Calculated properties

## Ce6IrO12 in R-3
DFT-HSE06 results
remark: doubtful: it includes the strain energy of another functional's geometry
ΔEf: -3.28 eV atom⁻¹

## PbLaS2F in P4/nmm
DFT-r2SCAN results
ΔEf: -2.06 eV atom⁻¹

## PCl2Br in P1
rVV10 results
softest optical mode frequency at q = 0 (negative if unstable): 56.18 cm^-1

## Al2Cl2IBr3 in P1
r2SCAN+D3(BJ) results
mean bond length at the I site for 2-fold coordination: 2.703 Å

## Sr4SnTe5 in I4/mmm, +1.5% uniaxial strain along [001], other dimensions held
DFT-HSE06 results
calculated Eg (direct): 1.210 eV

## Cu2GeSe2Te in Imm2
DFT (LDA) results
electronic density of states near the Fermi level (within about 0.2 eV): 0.085 states/eV per atom

## AlIn2As3 in P6322
HISS results
bulk modulus B: 83 GPa

## Sn3HfO8 in P-4m2, P = 2.5 GPa
DFT-r2SCAN results
calculated Eg (direct): 3.295 eV